First-principles data

rutile titanium dioxide (P4<sub>2</sub>/mnm, tetragonal), osmium replacing titanium, N↑ − N↓ equivalent to 0 μB at q = +4 and 1 μB at q = +3 by r2SCAN meta-GGA (remark: an unsure charge correction; depends on the cell's size; the host also self-traps holes; such energies were too low in their lab check) -> vertical photoionisation energy for hole release from charge state +4 1.05 eV